Calculated properties

Calculations on a neutral native Cs interstitial (Csᵢ) in cubic HgCs₂F₆ (space group Fm-3m) (relative to the pure elements, supercell of 36 atoms) with LDA (remark: doubtful: it includes the strain energy of another functional's geometry) yield a formation energy of -6.23 eV.
Calculations on a neutral Ru-on-Nb antisite in TiNb2Ru6Al3 (space group I4/mmm) (24-atom cell, from the pure elements) with r²SCAN yield a formation energy of 2.41 eV.
With PET-OMat-S (machine-learned potential), we obtain for a neutral Cd vacancy (site 2 of 4) in PbCd7S8 (space group Amm2) (32-atom cell, from the pure elements) a formation energy of 2.73 eV.
Calculations on a neutral Pd antisite on the In site (PdIn) in tetragonal InCu₂Pd (space group P4/mmm) (relative to the pure elements, supercell of 32 atoms) with GGA-PBEsol (remark: doubtful) yield a formation energy of 0.00 eV.